First-principles data

the reactant complex of the gas-phase ligand exchange Nb(CH3)3Cl2 + SiH3N(CH3)2 → Nb(N(CH3)2)(CH3)2Cl2 + SiH3CH3, singlet by ωB97X-D3(BJ) -> Nb–C distance (bond broken in the reaction) 2.17 angstrom, MBO of the Nb–C bond that breaks in the reaction 1.12, Si–N distance (bond broken in the reaction) 1.80 angstrom, MBO of the Si–N bond that breaks in the reaction 0.83, distance between the Nb and N atoms that become bonded in the reaction 2.44 angstrom, Mayer bond order for the niobium–nitrogen bond established in the course of the reaction 0.29